DFT results

compound & symmetry & theory & remark & formation enthalpy [eV atom⁻¹] & experimental value \\
\hline
SnWS2Se2 & Cm, monoclinic & r2SCAN meta-GGA & doubtful: it includes the strain energy of another functional's geometry & -0.40 & - \\
Zr4CdAlC2 & P-6m2 & DFT (PBEsol) & doubtful: it includes the strain energy of another functional's geometry & -0.67 & - \\
SiGe & P6_3/mmc, hexagonal & PW91 & doubtful: it includes the strain energy of another functional's geometry & 0.37 & - \\
TiTaSi2 & Pmm2, orthorhombic & DFT (PBEsol) & - & -0.46 & - \\
TlGa2P3 & I-4m2 & DFT (PBE) & - & -0.18 & - \\
Ba2HfZrO6 & P4/mmm & DFT (PBE) & - & -3.34 & - \\
SbNbTe4 & P-6m2 & DFT (PBE) & doubtful: it includes the strain energy of another functional's geometry & -0.10 & - \\
Hf3Cr2N5 & R-3m, rhombohedral & DFT (PBEsol) & - & -1.42 & - \\
TiMoN & I-4m2, tetragonal & PET-OMAD-S (machine-learned potential) & - & -0.98 & - \\
Mg2ZrGeO6 & R3, rhombohedral & r2SCAN meta-GGA & doubtful: it includes the strain energy of another functional's geometry & -2.86 & - \\
Al7PAs6 & R3 & DFT (PBEsol) & - & -0.46 & - \\
rock-salt indium(III) phosphide & - & DFT (PBE) & - & 0.01 & InP (F-43m): formation enthalpy -88.7 kJ/mol (298 K) \\
TaNbBi2 & Imm2, orthorhombic & r2SCAN meta-GGA & - & 0.40 & - \\
brookite titania & - & DFT-LDA & - & -3.40 & formation enthalpy -941.8 kJ/mol (brookite, 298 K) \\
ruthenium monosilicide (RuSi) & F-43m, cubic & DFT (PBE) & - & 0.29 & RuSi (phase not stated): formation enthalpy -15.9 kcal/mol, or -0.345 eV/atom (298 K) \\
Sn3Ge3Si2 & P3m1, trigonal & SevenNet-0 (machine-learned potential) & - & 0.09 & - \\
rutile-type iridium dioxide & - & revPBE & doubtful: it includes the strain energy of another functional's geometry & -0.62 & formation enthalpy -250 kJ/mol \\
TaNbSb2 & Imm2, orthorhombic & DFT (PBE) & - & -0.05 & - \\
WGeSi & Pm, monoclinic & r2SCAN meta-GGA & doubtful: it includes the strain energy of another functional's geometry & -0.06 & - \\
AgGaSeTe & P4/mmm, tetragonal & r2SCAN meta-GGA & - & -0.19 & - \\
C15 CaAl2 & Fd-3m, cubic & DFT (PBEsol) & - & -0.34 & formation enthalpy -100 kJ/mol \\
Ti3VO8 & Cm, monoclinic & DFT-LDA & doubtful: it includes the strain energy of another functional's geometry & -3.30 & - \\
VZn2Ge & P4/mmm, tetragonal & SevenNet-0 (machine-learned potential) & doubtful: it relaxed to a cell whose proportions differ from the given one's by over 8% & -0.09 & - \\
sodium niobium oxide (NaNbO3) & R3c, rhombohedral & MACE-MPA-0 (machine-learned potential) & - & -2.59 & NaNbO3 (orthorhombic, Pbcm): formation enthalpy -1287 kJ/mol, or -2.668 eV/atom (298 K) \\